Calculated properties

compound & system & method & remark & result \\
\hline
fluorine-on-oxygen substitutional defect in InGaZnO$_{4}$ (amorphous, 270 K/ps cooling) & at an O site originally bonded to Zn at 1.87 Å, Zn at 1.98 Å, In at 2.08 Å, In at 2.22 Å & HISS & a learned potential made the glass; not checked against measurements; one site in one model; one of its charges may have a lower form; includes a lasting rearrangement of the glass & (-/+) transition level below the conduction band -0.79 eV \\
N_O in amorphous In-Zn oxide (In:Zn = 5:1) & at an O site originally bonded to In at 2.05 Å, In at 2.09 Å, In at 2.09 Å & HSE & a learned potential made the glass; not checked against measurements, and a related check on crystals missed; a single hole may be bound too weakly; one site in one model; may include the glass's own relaxation; includes a lasting rearrangement of the glass & (0/+) donor level below the conduction band -0.04 eV; (-/0) acceptor level below the conduction band 0.70 eV; (0/+) donor level above the valence band 1.79 eV; (-/0) acceptor level above the valence band 1.06 eV \\